When a (010) slab of MgZr₃Pt₂PdIn₂ (#38) (13.1 Å thin film) is calculated with HSE, the N(E) within ~0.2 eV of EF is 0.584 states/eV per atom. We ran WC on a (311) slab of Pt (9.5 Å thin film) and found that its N(E) within ~0.2 eV of EF is 1.825 states/eV per atom. We ran r²SCAN+SOC on a (001) slab of Sc₃GeTe₂ (#70) (12.0 Å thin film) and found that its N(E) within ~0.2 eV of EF is 0.606 states/eV per atom. We ran r²SCAN+SOC on CaPtCuGa₂ (#119) and found that its N(E) within ~0.2 eV of EF is 0.458 states/eV per atom. When a (010) slab of Ti₃Pt₂PdZn₂Al (#38) (6.4 Å thin film) is calculated with GGA-PBEsol, the N(E) within ~0.2 eV of EF is 1.106 states/eV per atom. When a (100) slab of Ba₃Pd₂Ga₂ (#71) (10.9 Å thin film) is calculated with HSE, the N(E) within ~0.2 eV of EF is 0.540 states/eV per atom. We ran r²SCAN on a (010) slab of Ca₂N₂I (#15) (4.1 Å thin film) and found that its N(E) within ~0.2 eV of EF is 0.401 states/eV per atom. When the (0001) surface of Pt2Au (P-3m1) (13.9 Å film) is calculated with rVV10+SOC, the N(E) within ~0.2 eV of EF is 1.101 states/eV per atom.